At the r2SCAN with half a core hole level, an O atom (of a hydroxyl; neighbours Ga at 1.89 Å (which has 4 O), Zn at 2.04 Å (5 O); H at 1.005 Å; 1.0 Å from the defect) at interstitial H (charge +1; as a hydroxyl; nearest metals Zn at 2.3 Å, Ga at 2.4 Å, Zn at 2.9 Å, Zn at 3.0 Å and In at 3.0 Å) in amorphous 2:1:1 indium-gallium-zinc oxide (remark: such values missed their lab check; a learned potential made the glass; the structure isn't a minimum in HSE06) shows a change in oxygen K-edge X-ray absorption onset energy from that of the same atom without the defect of 1.53 eV and an O K-edge absorption centroid shift relative to the same atom without the defect of 1.58 eV.

At the r2SCAN with half a core hole level, an O atom (neighbours Ga at 1.90 Å (which has 4 O), In at 2.20 Å (7 O), In at 2.21 Å (6 O), In at 2.57 Å (6 O); 3.27 Å from the defect) at an O vacancy (charge 0; the missing O was bonded to 2 Ga and 1 Zn; nearest metals Ga at 1.4 Å, Zn at 1.4 Å, Ga at 2.1 Å, Zn at 3.5 Å and Zn at 3.6 Å) in amorphous InGaZnO4 (cooled at 3 K/ps) (remark: such values missed their lab check; a learned potential made the glass) shows a change in oxygen K-edge X-ray absorption onset energy from that of the same atom without the defect of -0.14 eV and an O K-edge absorption centroid shift relative to the same atom without the defect of 0.02 eV.

At the r2SCAN with half a core hole level, an O atom (neighbours Ga at 1.92 Å (which has 4 O), Ga at 1.98 Å (4 O), Zn at 2.06 Å (4 O), Zn at 2.09 Å (4 O); 1.46 Å from the defect) at an O vacancy (charge +2; the missing O was bonded to 1 In, 1 Ga and 2 Zn; nearest metals Zn at 1.7 Å, Zn at 2.1 Å, Ga at 2.3 Å, In at 2.7 Å and Zn at 3.1 Å) in amorphous In-Ga-Zn oxide (In:Ga:Zn = 1:1:4) (remark: such values missed their lab check; a learned potential made the glass) shows a change in oxygen K-edge X-ray absorption onset energy from that of the same atom without the defect of 0.42 eV and an O K-edge absorption centroid shift relative to the same atom without the defect of -0.67 eV.

According to r2SCAN with half a core hole, an O atom (neighbours Ga at 1.86 Å (which has 4 O), Ga at 2.06 Å (4 O), In at 2.18 Å (6 O), In at 2.33 Å (6 O); 2.35 Å from the defect) at an O vacancy (charge 0; the missing O was bonded to 1 In and 2 Ga; nearest metals Ga at 1.6 Å, In at 1.7 Å, Ga at 2.4 Å, Zn at 2.6 Å and In at 3.4 Å) in amorphous 3:1:1 indium-gallium-zinc oxide (remark: such values missed their lab check; a learned potential made the glass) has a change in oxygen K-edge X-ray absorption onset energy from that of the same atom without the defect of -0.20 eV and an O K-edge absorption centroid shift relative to the same atom without the defect of -0.32 eV.

At the r2SCAN with half a core hole level, an O atom (neighbours Ga at 1.82 Å (which has 4 O), Ga at 1.89 Å (5 O), In at 2.09 Å (5 O); 2.66 Å from the defect) at an O vacancy (charge 0; the missing O was bonded to 1 In, 2 Ga and 1 Zn; nearest metals Ga at 1.6 Å, In at 1.7 Å, Ga at 2.5 Å, Zn at 2.6 Å and In at 3.8 Å) in amorphous 1:2:1 indium-gallium-zinc oxide (remark: such values missed their lab check; a learned potential made the glass) shows a change in oxygen K-edge X-ray absorption onset energy from that of the same atom without the defect of -0.10 eV and an O K-edge absorption centroid shift relative to the same atom without the defect of -0.17 eV.

At the r2SCAN with half a core hole level, an O atom (neighbours Zn at 1.97 Å (which has 4 O), In at 2.13 Å (6 O), Zn at 2.13 Å (4 O), In at 2.15 Å (5 O); 2.89 Å from the defect) at an O vacancy (charge +2; the missing O was bonded to 2 Ga and 1 Zn; nearest metals Zn at 2.1 Å, Ga at 2.3 Å, Ga at 2.8 Å, Zn at 3.1 Å and In at 3.1 Å) in amorphous 2:1:2 indium-gallium-zinc oxide (remark: such values missed their lab check; a learned potential made the glass) shows a change in oxygen K-edge X-ray absorption onset energy from that of the same atom without the defect of -0.16 eV and an O K-edge absorption centroid shift relative to the same atom without the defect of 0.23 eV.

According to r2SCAN with a full core hole, an O atom (neighbours In at 2.06 Å (which has 5 O), In at 2.14 Å (5 O), In at 2.19 Å (6 O); 3.16 Å from the defect) at an O vacancy (charge 0; the missing O was bonded to 3 In and 1 Zn; nearest metals In at 2.0 Å, In at 2.4 Å, Zn at 2.6 Å, In at 2.8 Å and Zn at 3.4 Å) in indium zinc oxide (amorphous, 1 In per 1 Zn) (remark: such values missed their lab check; a learned potential made the glass) has a change in oxygen K-edge X-ray absorption onset energy from that of the same atom without the defect of -0.74 eV and an O K-edge absorption centroid shift relative to the same atom without the defect of 0.28 eV.

At the r2SCAN with a full core hole level, an O atom (neighbours In at 2.16 Å (which has 5 O), In at 2.16 Å (5 O), In at 2.23 Å (5 O), In at 2.28 Å (5 O); 2.29 Å from the defect) at an O vacancy (charge +2; the missing O was bonded to 4 In; nearest metals In at 2.2 Å, In at 2.4 Å, In at 2.4 Å, In at 2.7 Å and In at 4.0 Å) in amorphous In2O3 (remark: such values missed their lab check; a learned potential made the glass) shows a change in oxygen K-edge X-ray absorption onset energy from that of the same atom without the defect of 0.14 eV and an O K-edge absorption centroid shift relative to the same atom without the defect of -0.29 eV.

According to LAK with a full core hole on r2SCAN geometries, an O atom (neighbours Ga at 1.80 Å (which has 4 O), Ga at 1.83 Å (4 O), Ga at 2.34 Å (5 O); 2.99 Å from the defect) at an O vacancy (charge +2; the missing O was bonded to 1 Ga and 2 Zn; nearest metals Zn at 2.4 Å, Zn at 2.6 Å, Ga at 2.8 Å, Ga at 3.4 Å and Ga at 3.4 Å) in amorphous 1:3:2 indium-gallium-zinc oxide (remark: such values missed their lab check; a learned potential made the glass) has a change in oxygen K-edge X-ray absorption onset energy from that of the same atom without the defect of -1.30 eV and an O K-edge absorption centroid shift relative to the same atom without the defect of -0.03 eV.

According to LAK with a full core hole on r2SCAN geometries, an O atom (neighbours Zn at 1.96 Å (which has 4 O), Zn at 2.02 Å (4 O), In at 2.09 Å (4 O), Zn at 2.10 Å (4 O); 2.3 Å from the defect) at an O vacancy (charge 0; the missing O was bonded to 2 In and 2 Zn; nearest metals Zn at 2.1 Å, In at 2.3 Å, Zn at 2.3 Å, In at 2.5 Å and Zn at 2.9 Å) in amorphous 5:1:6 indium-gallium-zinc oxide (remark: such values missed their lab check; a learned potential made the glass; it may ionize in a larger cell) has a change in oxygen K-edge X-ray absorption onset energy from that of the same atom without the defect of -0.33 eV and an O K-edge absorption centroid shift relative to the same atom without the defect of 0.00 eV.

At the r2SCAN with a full core hole level, an O atom (of a hydroxyl; neighbours Zn at 1.94 Å (which has 4 O), Zn at 1.97 Å (4 O), Zn at 2.09 Å (4 O); H at 1.015 Å; 1.02 Å from the defect) at interstitial H (charge +1; as a hydroxyl; nearest metals Zn at 2.4 Å, Zn at 2.5 Å, Zn at 2.5 Å, Zn at 2.5 Å and In at 2.6 Å) in indium zinc oxide (amorphous, 1 In per 3 Zn) (remark: such values missed their lab check; a learned potential made the glass) shows a change in oxygen K-edge X-ray absorption onset energy from that of the same atom without the defect of 1.81 eV and an O K-edge absorption centroid shift relative to the same atom without the defect of 1.19 eV.